{"compound": "GaGe2SbTe6", "space_group": "P-31c, #163", "method": "phonons at Γ and the response to a field (r2SCAN+rVV10)", "static dielectric constant used in AMSET": 33.1, "effective POP energy [meV]": 16}
{"compound": "AlN", "system": "temperature: 300", "method": "Boltzmann equation in the hybrid HSE06", "orientation-averaged phonon thermal conductivity at 300 K calculated with the HSE06 hybrid functional [W/(m·K)]": 332.8, "κ_L along the lowest-κ direction at 300 K (HSE06, BTE) [W/(m·K)]": 311.59, "lattice thermal conductivity anisotropy ratio κ_max/κ_min at 300 K (BTE, HSE06)": 1.10, "average phonon linewidth as a percentage of frequency at 300 K from a BTE calculation at the HSE06 level [%]": 0.19, "off-diagonal share of the lattice thermal conductivity at 300 K in an HSE06 BTE calculation [%]": 0.03, "experiment": "thermal conductivity 2.85 W/(cm K) (2H)"}
{"compound": "kyanite (Al2SiO5)", "space_group": "P-1", "method": "HSE06", "theoretical energy gap [eV]": 7.72, "experiment": "band gap 9.4 eV (kyanite, 300 K, normal-incidence specular reflectance)"}
{"compound": "Sc5C2S3", "space_group": "R-3m, #166", "method": "r²SCAN", "crystal density [g/cm³]": 3.64, "formation energy with respect to competing phases [meV atom⁻¹]": 21, "crystal binding energy relative to isolated atoms [eV/atom]": 6.09, "DOS at E_F [per eV per atom]": 0.19}
{"compound": "Cu2LiSi3P3S3", "space_group": "P31m, #157", "method": "r²SCAN", "E_f [eV/atom]": -0.54}
{"compound": "NaFePO4", "space_group": "Pnma", "method": "r2SCAN+U", "lowest optic-mode frequency ω_opt,min [1/cm]": 85}
{"compound": "Cd2HgSeS2", "space_group": "I-4m2, #119", "method": "r2SCAN+rVV10", "bulk elastic modulus [GPa]": 59}
{"compound": "Ga2Zn7Cu9 (10-10)", "space_group": "P-31m, #162", "method": "r²SCAN", "surface energy γ [J/m²]": 1.18}
{"compound": "Al3BeAs3S", "space_group": "Pmn21, #31", "method": "HSEsol", "high-frequency dielectric constant": 7.53, "min ω_opt(Γ) [1/cm]": 79, "highest phonon frequency at Γ with the non-analytical term correction [1/cm]": 544}
{"compound": "Cd4MgCeBa3LiAs7", "space_group": "R3m, #160", "method": "DD-r2SCANH with spin-orbit coupling", "theoretical energy gap [eV]": 0.83}
{"compound": "Y2CF", "space_group": "R-3m, #166", "method": "r²SCAN", "magnetic moment [μB/atom]": 0.00}
{"compound": "HfPo2O6", "space_group": "Immm, #71", "method": "HSE06", "theoretical energy gap [eV]": 3.27}
{"compound": "GaCd2CuTe4", "space_group": "I-42m, #121", "method": "HSE06+D3", "magnetic moment [μB/atom]": 0.00}
{"compound": "tetragonal VLaO4", "method": "r2SCAN+U", "E_f [eV/atom]": -3.21}
{"compound": "HgZn2Se3", "space_group": "Cmc21", "method": "HSE06", "theoretical smallest direct band-gap energy E_g,dir [eV]": 1.45, "theoretical E_g^SOC [eV]": 1.33}
{"compound": "Sn4GaInK2", "space_group": "P21, #4", "method": "HSE06", "theoretical energy gap [eV]": 0.65}
{"compound": "In2Se", "space_group": "P-3m1, #164", "system": "spin-orbit: if heavy", "method": "r²SCAN", "phonon-limited resistivity at 300 K along the most conductive direction (r2SCAN, with any spin-orbit correction) [μΩ-cm]": 32.18, "resistivity along the most resistive direction divided by that along the least resistive (r²SCAN, any spin-orbit correction included)": 1.37, "phonon contribution to the resistivity at 77 K from Ziman's formula with the r2SCAN functional and any spin-orbit coupling (SOC) correction [μΩ-cm]": 8.61, "phonon-limited TCR at 300 K (r2SCAN, including any SOC correction) [% per K]": 0.341, "Drude scattering time τ at 300 K [fs]": 5.8, "r2SCAN plasma frequency [eV]": 4.65}
{"compound": "Ta2Ni4O9 (10-11)", "space_group": "P-3c1, #165", "method": "r2SCAN+U", "surface energy γ [J/m²]": 1.27}
{"compound": "Bi2Te3 (111)", "space_group": "Fddd, #70", "method": "r²SCAN", "ionization energy [eV]": 5.42, "experiment": "Bi2Te3 (R-3m): ionisation energy 5.3 eV (photoemission threshold)"}
{"compound": "Bi7Ga2O11", "space_group": "Cc", "method": "r²SCAN", "spectral width of the transparent region above the lowest plasmon frequency [eV]": 0.00, "spectral width of the hyperbolic region [eV]": 0.54, "C* value in CIELAB colour space": 7, "lightness in CIE L*a*b* colour space": 56, "a*": 2, "CIELAB b*": -7}
{"compound": "Y4C7", "space_group": "P21/c", "method": "r²SCAN", "E_f [eV/atom]": -0.45}
{"compound": "NiPbNa2O4", "space_group": "I212121, #24", "method": "r2SCAN+U", "crystal density [g/cm³]": 6.64, "formation energy with respect to competing phases [meV atom⁻¹]": 23}
{"compound": "MgH2", "space_group": "P-3m1", "system": "temperature: 300", "method": "r2SCAN+rVV10", "κ_L along c at 300 K (r2SCAN-BTE) [W/(m·K)]": 3.84}
{"compound": "AlY3S6", "space_group": "Cmc21, #36", "method": "HSE06+D3", "theoretical energy gap [eV]": 3.11}